Computed values

Formula; Space group; Theory; Result
monoclinic C3H3KO3; P21/c; r2SCAN+rVV10; "mean Bader atomic volume of potassium 19.7 Å3; mean Bader atomic volume of hydrogen 6.7 Å3; mean Bader atomic volume of carbon 7.5 Å3; mean Bader atomic volume of oxygen 18.2 Å3"
rhombohedral NiK3Rb3Br8; R-3m; r2SCAN+U+rVV10; "electron effective mass in the ab plane 7.9 mₑ; electron m* (∥ c) 9.2 mₑ"
orthorhombic Mg6ScLa5; Cmmm; r2SCAN; "mean Bader atomic volume of lanthanum 32.6 Å3; mean Bader atomic volume of scandium 21.1 Å3; mean Bader atomic volume of magnesium 29.5 Å3"
rhombohedral PuLaN2; R-3m; HSE06; calculated band gap 0.0 eV
tetragonal Mn3Sr2As2O2; I4/mmm; HSE06; calculated band gap 0.0 eV
monoclinic C3H4EuN4O3; P21/c; r2SCAN+rVV10; formation energy -0.9 eV atom⁻¹
monoclinic Ga8ZnAg2; C2/m; r2SCAN; "lightness (L*) 89; a* coordinate in CIELAB color space 1; CIELAB b* -2; CIELAB chroma C* 2"
YScAu; P-62m; r2SCAN; "lightness (L*) 74; a* coordinate in CIELAB color space 7; CIELAB b* 1; CIELAB chroma C* 7"
Sc2In3Al; Cmmm; r2SCAN; "absorptive part of the interband relative permittivity at 0.5 eV 62; absorptive part of the interband relative permittivity at 0.75 eV 49; absorptive part of the interband relative permittivity at 1 eV 36; absorptive part of the interband relative permittivity at 1.25 eV 26; absorptive part of the interband relative permittivity at 1.5 eV 28; absorptive part of the interband relative permittivity at 2 eV 25"
Y4ScAl2; R-3m; r2SCAN; "first-neighbor distance r(Y–Al) 3.00 Å; first-neighbor distance r(Y–Sc) 3.25 Å"
tetragonal BiPt2Ca5; I4/mcm; r2SCAN; "abs. cross section per particle volume (small sphere in water, 400–700 nm) 19 μm²/μm³; abs. cross section per particle volume (small sphere in water, 700–1350 nm) 12 μm²/μm³"
tetragonal Al5PdCo2Hf2; P4/mbm; r2SCAN; atomic volume 15 A^3/atom